compound & case & theory & remark & C_Q (e²qQ/h) of ⁶⁷Zn [MHz] \\
\hline
amorphous oxide of In and Zn in the atomic ratio 1:5 & Zn atom (bonded to 4 O; 3.19 Å from the defect) at interstitial H (charge -1; as H on metal; nearest metals Zn at 1.6 Å, Zn at 1.7 Å, Zn at 2.7 Å, Zn at 2.7 Å and Zn at 2.8 Å) & HSE06 on r2SCAN geometries & such values missed their lab check; a learned potential made the glass; usually not the lowest form at this charge & 18.5 \\